DFT results

[HSE06, with a whole hole] La5N4Cl [C2/m, #12], element: N, hole: whole: first inflection point of the N K-edge (HSE06) = 395.6 eV, photon energy of the first N K-edge NEXAFS peak at the HSE06 level = 400.3 eV, first-peak cross-section of the N K-edge XANES (HSE06) = 1.843 Mb, energy of the strongest N K-edge peak (HSE06) = 400.3 eV